Calculated properties

formula	symmetry	theory	ε_∞ (r2SCAN)
TlZnMoO₄(OH)	C2/m, #12	r2SCAN meta-GGA	3.49
RbSrBiO₃	P3, #143	r2SCAN meta-GGA	3.42
KLiTe	P6̄m2, #187	r2SCAN meta-GGA	3.95
PbGa₂Te₄	I4̄, #82	r2SCAN meta-GGA	11.15
TiPN₃	Amm2, #38	r2SCAN meta-GGA	6.73
KNa(IO₃)₂	R3, #146	r2SCAN meta-GGA	3.19
BeAl₃ZrO₃(BO₃)₃	R32, #155	r2SCAN meta-GGA	3.46
YCuSe2	P3m1	r2SCAN meta-GGA	8.66